DFT results

Y2PdGa intermetallic (Fm-3m, cubic), neutral vacant Pd site, pure-element reservoirs, 32-atom supercell; DFT-PBEsol; formation energy 1.97 eV
fluorite-type CoSi2 (Fm-3m); PBEsol+DMFT; largest lasting moment of a d shell in the paramagnet 0.047 μB; largest instantaneous moment of a d shell 1.274 μB